First-principles data

* In2LuAlSe5S (space group P1): r²SCAN+SOC heat of formation -1.07 eV/atom
* trigonal HfV2S4Se2 (space group P-3m1): vdW-DF2 heat of formation -1.12 eV/atom
* trigonal BaCdO2 (space group P3121): r2SCAN heat of formation -1.99 eV/atom
* tetragonal LaAlPb (space group I41md): PBEsol heat of formation -0.40 eV/atom
* trigonal GaAl3N2Sb2 (space group P3m1): r²SCAN+SOC heat of formation -0.28 eV/atom
* rhombohedral barium hafnium sulfide (BaHfS3) (space group R-3c): r2SCAN heat of formation -2.16 eV/atom
* MgGa2Se4 (space group I-4): HSE06 heat of formation -0.93 eV/atom
* trigonal RbCdInCl6 (space group P312): r2SCAN heat of formation -1.62 eV/atom
* monoclinic Bi2OSe2 (space group C2/m): LDA (remark: doubtful: it includes the strain energy of another functional's geometry) heat of formation -0.69 eV/atom
* orthorhombic TaTi2Fe3Co3Si3 (space group Imm2): r2SCAN heat of formation -0.50 eV/atom
* tetragonal Y3Ir2Au (space group P4/mmm): HSE06 heat of formation -0.93 eV/atom
* monoclinic Na3Tl2Br5 (space group C2/m): BEEF-vdW heat of formation -1.46 eV/atom